Computed values

Mn3Rh4Si (I4/mmm) / r2SCAN meta-GGA / magnetisation: 1.44 T / spin polarisation at Fermi level: 63 %
monoclinic I4MgPu (P2/m, #10) / r2SCAN+rVV10 / magnetisation: 0.31 T / spin polarisation at Fermi level: 100 %
orthorhombic Ni4Pd (Immm, #71) / r2SCAN meta-GGA / magnetisation: 0.69 T / spin polarisation at Fermi level: -77 %
tetragonal AuGe4Rh3Y2 (P-4m2, #115) / r2SCAN meta-GGA / magnetisation: 0.011 T / spin polarisation at Fermi level: -4 %
orthorhombic EuFeKO3 (Cmcm, #63) / r2SCAN+U / magnetisation: 0.22 T / spin polarisation at Fermi level: 100 %
monoclinic Ba4Cu6NiO15Y2 (Cm, #8) / r2SCAN+U / magnetisation: 0.007 T / spin polarisation at Fermi level: -3 %
trigonal BiO6OsSr (P-31c, #163) / r2SCAN meta-GGA / magnetisation: 0.085 T / spin polarisation at Fermi level: 100 %
tetragonal Cr3RhV4 (P4/mmm, #123) / r2SCAN meta-GGA / magnetisation: 0.069 T / spin polarisation at Fermi level: -58 %